Computed values

Co1 Cs1 Se3 Zr1 (space group P2_1/m) / r2SCAN+rVV10 / main component Vzz of the EFG tensor at Cs -9.26 ×10²¹ V/m² / asymmetry parameter η of the Cs EFG tensor 0.52 / absolute value of eQV_zz/h at the cesium nucleus 0.768 MHz / Cs NQR frequency ν_NQR (highest line) 0.160 MHz / main component Vzz of the EFG tensor at Co 2.51 ×10²¹ V/m² / asymmetry parameter η of the Co EFG tensor 0.11
C2 Ca1 O6 Sr1 (space group C2/c) / r2SCAN meta-GGA / main component Vzz of the EFG tensor at Sr 2.53 ×10²¹ V/m² / asymmetry parameter η of the Sr EFG tensor 0.29 / absolute value of eQV_zz/h at the strontium nucleus 18.6 MHz / Sr NQR frequency ν_NQR (highest line) 3.08 MHz / main component Vzz of the EFG tensor at Ca -1.40 ×10²¹ V/m² / asymmetry parameter η of the Ca EFG tensor 0.70
Cl6 Li1 Na1 Te1 (space group P-31c) / r2SCAN+rVV10 / main component Vzz of the EFG tensor at Na -0.073 ×10²¹ V/m² / asymmetry parameter η of the Na EFG tensor 0.00 / absolute value of eQV_zz/h at the sodium nucleus 0.182 MHz / Na NQR frequency ν_NQR (highest line) 0.091 MHz / main component Vzz of the EFG tensor at Li 0.00 ×10²¹ V/m² / main component Vzz of the EFG tensor at Te -0.176 ×10²¹ V/m²
Pd4 Y3 Zn4 (space group Immm) / r2SCAN meta-GGA / main component Vzz of the EFG tensor at Zn -2.92 ×10²¹ V/m² / asymmetry parameter η of the Zn EFG tensor 0.00 / absolute value of eQV_zz/h at the zinc nucleus 8.62 MHz / Zn NQR frequency ν_NQR (highest line) 2.59 MHz
Ge12 Pt4 Y1 (space group Im-3) / r2SCAN meta-GGA / main component Vzz of the EFG tensor at Y 0.00 ×10²¹ V/m² / main component Vzz of the EFG tensor at Ge 4.37 ×10²¹ V/m² / asymmetry parameter η of the Ge EFG tensor 0.44 / absolute value of eQV_zz/h at the germanium nucleus 20.7 MHz / Ge NQR frequency ν_NQR (highest line) 3.40 MHz
Rh3 Ru1 Zn2 (space group P4/mmm) / r2SCAN meta-GGA / main component Vzz of the EFG tensor at Ru -3.91 ×10²¹ V/m² / asymmetry parameter η of the Ru EFG tensor 0.00 / absolute value of eQV_zz/h at the ruthenium nucleus 43.5 MHz / Ru NQR frequency ν_NQR (highest line) 13.0 MHz / main component Vzz of the EFG tensor at Zn -1.02 ×10²¹ V/m² / asymmetry parameter η of the Zn EFG tensor 0.00
Al5 Ir2 Sr1 (space group Immm) / r2SCAN meta-GGA / main component Vzz of the EFG tensor at Sr 7.74 ×10²¹ V/m² / asymmetry parameter η of the Sr EFG tensor 0.21 / absolute value of eQV_zz/h at the strontium nucleus 57.1 MHz / Sr NQR frequency ν_NQR (highest line) 9.48 MHz
Ga2 Mg1 Pd1 (space group Cmcm) / r2SCAN meta-GGA / main component Vzz of the EFG tensor at Mg 1.93 ×10²¹ V/m² / asymmetry parameter η of the Mg EFG tensor 0.94 / absolute value of eQV_zz/h at the magnesium nucleus 9.30 MHz / Mg NQR frequency ν_NQR (highest line) 2.48 MHz / main component Vzz of the EFG tensor at Pd 3.14 ×10²¹ V/m² / asymmetry parameter η of the Pd EFG tensor 0.09
NbWSeS3 (space group Pm) / r2SCAN+rVV10 / main component Vzz of the EFG tensor at Se -11.2 ×10²¹ V/m² / asymmetry parameter η of the Se EFG tensor 0.57
Br2 Gd2 Si1 (space group P-3m1) / r2SCAN+rVV10 / main component Vzz of the EFG tensor at Br -1.80 ×10²¹ V/m² / asymmetry parameter η of the Br EFG tensor 0.05 / absolute value of eQV_zz/h at the bromine nucleus 13.4 MHz / Br NQR frequency ν_NQR (highest line) 6.71 MHz
Gd3 Na1 O14 Sb2 Ti2 (space group C2/m) / r2SCAN meta-GGA / main component Vzz of the EFG tensor at Na -1.64 ×10²¹ V/m² / asymmetry parameter η of the Na EFG tensor 0.16 / absolute value of eQV_zz/h at the sodium nucleus 4.13 MHz / Na NQR frequency ν_NQR (highest line) 2.07 MHz / main component Vzz of the EFG tensor at Sb -7.22 ×10²¹ V/m² / asymmetry parameter η of the Sb EFG tensor 0.81
Ba1 Bi12 Pd4 (space group Im-3) / r2SCAN+rVV10 / main component Vzz of the EFG tensor at Ba 0.00 ×10²¹ V/m² / main component Vzz of the EFG tensor at Pd 0.36 ×10²¹ V/m² / asymmetry parameter η of the Pd EFG tensor 0.00 / absolute value of eQV_zz/h at the palladium nucleus 5.69 MHz / Pd NQR frequency ν_NQR (highest line) 1.71 MHz / main component Vzz of the EFG tensor at Bi 12.2 ×10²¹ V/m²
Al1 Au1 S2 (space group Pccm) / r2SCAN+rVV10 / main component Vzz of the EFG tensor at Al -1.30 ×10²¹ V/m² / asymmetry parameter η of the Al EFG tensor 0.47 / absolute value of eQV_zz/h at the aluminum nucleus 4.59 MHz / Al NQR frequency ν_NQR (highest line) 1.32 MHz / main component Vzz of the EFG tensor at S 5.00 ×10²¹ V/m² / asymmetry parameter η of the S EFG tensor 0.87
SrLa3Pd8 (space group R3m) / r2SCAN meta-GGA / main component Vzz of the EFG tensor at Sr -0.15 ×10²¹ V/m² / asymmetry parameter η of the Sr EFG tensor 0.00 / absolute value of eQV_zz/h at the strontium nucleus 1.09 MHz / Sr NQR frequency ν_NQR (highest line) 0.181 MHz
Ag3 Ca2 Mg1 Zn4 (space group P-4m2) / r2SCAN meta-GGA / main component Vzz of the EFG tensor at Ca 1.63 ×10²¹ V/m² / asymmetry parameter η of the Ca EFG tensor 0.37 / absolute value of eQV_zz/h at the calcium nucleus 1.61 MHz / Ca NQR frequency ν_NQR (highest line) 0.340 MHz / main component Vzz of the EFG tensor at Mg -0.36 ×10²¹ V/m² / asymmetry parameter η of the Mg EFG tensor 0.00
Bi2SnS4 (space group R-3m) / r2SCAN+rVV10 / main component Vzz of the EFG tensor at Bi 1.21 ×10²¹ V/m² / asymmetry parameter η of the Bi EFG tensor 0.00 / absolute value of eQV_zz/h at the bismuth nucleus 12.3 MHz / Bi NQR frequency ν_NQR (highest line) 2.06 MHz / main component Vzz of the EFG tensor at Sn -0.136 ×10²¹ V/m² / asymmetry parameter η of the Sn EFG tensor 0.00